Calculations on Mg<sub>11</sub>Tm<sub>3</sub> (#71) with r2SCAN, for the best-conducting or the mean polarisation yield an energy of the lowest-lying plasmon mode for the most conducting or the mean polarization of 11.42 eV.
With r2SCAN, we obtain for Sn<sub>2</sub>CuCa<sub>6</sub>N (100) (#225) (remark: may be polar) a specific surface energy of 0.77 J m⁻².
Calculations on Mn<sub>2</sub>LiTe<sub>3</sub> (#160) (double counting: fixed, bands: r2scan, kelvin: 600, wavelength: 5000) with r2SCAN+DMFT at 600 K with no U on the anions and a fixed double counting, paramagnetic, from the conductivity under 0.5 eV yield a plasma energy from the DMFT conductivity integrated up to 0.5 eV of 2.06 eV.
With r2SCAN, we obtain for Bi<sub>6</sub>PbO<sub>12</sub> (#1) a shear modulus G of 33 GPa and an elastic modulus of 90 GPa.
Calculations on Li3GaGe2 (Cmcm) with rev-vdW-DF2 yield an atomic volume of 16.7 Å3/atom.
Calculations on InIr<sub>6</sub>HfB (#216) with r2SCAN yield a formation energy per atom of -0.53 eV/atom.
With PBEsol, we obtain for Nb<sub>6</sub>BaS<sub>8</sub> (#174) a ρ<sub>calc</sub> of 5.95 g/cc and a density of states at the Fermi level of 0.22 per eV per atom.
Calculations on HfCa<sub>2</sub>O<sub>4</sub> (#55) with r2SCAN yield a formation energy per atom of -3.53 eV/atom.
Calculations on TiZrN<sub>2</sub> (100) (#141) with r2SCAN yield a specific surface energy of 1.45 J m⁻².
Calculations on Mg<sub>5</sub>Sn<sub>3</sub>C<sub>2</sub>N<sub>10</sub> (#166) with r2SCAN yield a low-frequency dielectric constant of 16.0.
With HSE06, we obtain for MgBe4Se4S (R3m) a computed smallest direct gap of 4.57 eV.
Calculations on Ba2Ta5Nb9WO32 (P1) (gap: HSE06, wavelength: 248, period: 100, width: 30, height: 150) with Meep, on r2SCAN with the gap of HSE06 yield a wire-grid PER at 248 nm of 15.4 dB and a wire-grid polarizer transmittance at 248 nm of 55 %.
Calculations on ZnNa<sub>2</sub>GeSe<sub>4</sub> (#82) with r2SCAN+rVV10 yield a formation energy per atom of -0.86 eV/atom.
Calculations on Pb<sub>3</sub>CaSe<sub>3</sub>S (#221) (start: r²SCAN) with G0W0's levels and their symmetry (from r2SCAN, with HSE06's spin-orbit coupling) yield an energy margin of the topological classification (G0W0) of 0.33 eV and an E<sub>inv</sub> (G0W0, negative for inverted bands) of 0.33 eV.
With r2SCAN+rVV10, we obtain for SnSr<sub>3</sub>I<sub>2</sub> (#12) a formation energy per atom of -1.34 eV/atom.
Calculations on In<sub>2</sub>Cs<sub>2</sub>O<sub>3</sub> (#155) with r2SCAN+rVV10 yield a net magnetization of 0.00 μ_B/atom.
Calculations on VCu<sub>3</sub>S<sub>4</sub> (#215) (temperature: 300, grain: 50) with Boltzmann equation in PET-MAD, on a structure that the potential relaxed and DFT didn't yield an off-diagonal fraction κ<sub>OD</sub>/κ<sub>L</sub> at 300 K (phonon Boltzmann transport, MLFF) of 1.32 %, a MLIP-BTE ratio of four-phonon to total scattering for heat-conducting modes at T = 300 K of 15.5 %, a phonon mean free path at 50% cumulative lattice thermal conductivity at 300 K (BTE, machine-learning potential) of 123.3 nm, a BTE-calculated a-axis lattice thermal conductivity κ<sub>L</sub> at T = 300 K using a machine learning potential (MLP) of 8.15 W/mK, a lattice thermal conductivity along the b axis at 300 K from the Boltzmann transport equation with a machine-learning potential of 8.15 W/mK and a lattice thermal conductivity along [001] at 300 K obtained by solving the BTE with MLIP force constants of 8.15 W/mK.
With AMSET without the carriers' screening of phonons (r2SCAN's bands fitted to HSE06's, with spin-orbit coupling), we obtain for NbAu<sub>2</sub>AgTe<sub>4</sub> (#111) (temperature: 900, bands: hse06, carriers: electrons, doping: 19) an n-type carrier mobility at 900 K computed with AMSET of 5 cm² V⁻¹ s⁻¹, an electron mobility μ<sub>e</sub> at 900 K along the second-highest-mobility axis (AMSET) of 4 cm² V⁻¹ s⁻¹, a relative contribution of polar optical phonons to electron scattering in the pure crystal at 900 K of 78 %, an electron POP scattering rate at 900 K (undoped crystal) of 101.0 per ps, an electron mobility at n = 10¹⁹ cm⁻³ and 900 K (AMSET) of 4 cm² V⁻¹ s⁻¹ and a σ (AMSET, n<sub>e</sub> = 10¹⁹ cm⁻³, T = 900 K) of 6 S/cm.
With r2SCAN+DMFT at 600 K with a fixed double counting, we obtain for ZnCo (#20) (double counting: fixed, bands: r2scan, kelvin: 600) a relative change in resistivity for a tenfold reduction in the assumed scattering rate of 8 % and an electronic contribution to the thermal conductivity of the paramagnetic phase at 600 K (DMFT) of 11.4 W/mK.
With r2SCAN, we obtain for La3BiO7 (Cmcm) a shear modulus G of 62 GPa and an elastic modulus of 159 GPa.
Calculations on HoS<sub>2</sub> (#2) (temperature: 300) with Boltzmann equation in PET-OMat, on a structure that the potential relaxed and DFT didn't yield a Tr(κ<sub>L</sub>)/3 at 300 K (BTE, ML interatomic potential) of 3.25 W/mK, a MLIP-BTE lattice thermal conductivity κ<sub>L</sub> in the best-conducting direction at 300 K of 4.27 W/mK, a smallest principal value of the MLIP-based BTE lattice thermal conductivity tensor at 300 K of 1.82 W/mK, a ratio of maximum to minimum directional lattice thermal conductivity at 300 K from the Boltzmann transport equation with a machine learning interatomic potential of 2.35, a κ<sub>L</sub>,avg (300 K, isotopically pure, BTE, MLIP) of 3.27 W/mK and a mean ratio of phonon linewidth to phonon frequency at 300 K from the Boltzmann equation with MLIP force constants of 2.75 %.
With DD-RSH-CAM, we obtain for AlBeF<sub>5</sub> (#15) a computed DD-RSH-CAM minimum direct gap minus fundamental gap of 0.04 eV.
Calculations on α-AlF<sub>3</sub> with DD-r2SCANH yield a computed bandgap energy of 14.99 eV. Experimentally, AlF3 (R-3c) has a band gap of 11.0 eV (approximate value).
With HSE06, we obtain for SiAsTe3 (R-3) a formation energy per atom of -0.06 eV/atom.
Calculations on Ti<sub>3</sub>LiO<sub>4</sub> (#12) with r2SCAN yield a root mean square Fermi velocity of 2.21 10⁵ m/s, an a-axis plasma frequency of 2.36 eV, a plasma frequency for light polarized along b of 2.19 eV and an ω<sub>p</sub>,c of 1.03 eV.
With anisotropic Eliashberg theory in r2SCAN, we obtain for orthorhombic RuB<sub>2</sub> (spin-orbit: if heavy) a r2SCAN superconducting critical temperature from the anisotropic Eliashberg equations with any spin–orbit coupling (SOC) correction applied of 1.1 K.
Calculations on W<sub>2</sub>Hf<sub>2</sub>BaK<sub>3</sub>O<sub>12</sub> (111) (#115) with r2SCAN+rVV10 yield a specific surface energy of 1.54 J m⁻².
Calculations on Os<sub>7</sub>ReHf<sub>8</sub> (#221) (spin-orbit: if heavy) with the Boltzmann equation for a metal (r2SCAN, scaled by Ziman's formula, with PBEsol's spin-orbit correction) yield a r2SCAN Ziman electron-phonon resistivity at 77 K, SOC-corrected where applicable of 0.61 μΩ·cm.
Calculations on In<sub>2</sub>Mg<sub>6</sub>N (112) (#123) with r2SCAN yield a work function of 3.89 eV.
Calculations on HgLi<sub>2</sub>Te<sub>2</sub> (#43) with r2SCAN yield a high-frequency dielectric constant ε<sub>∞</sub> (r2SCAN) of 7.32.
Calculations on CuAlGeSiN4 (Pc) with r2SCAN+rVV10 yield a low-frequency dielectric constant of 9.4.
With r2SCAN+rVV10, we obtain for InTe<sub>3</sub> (210) (#229) a specific surface energy of 0.33 J m⁻².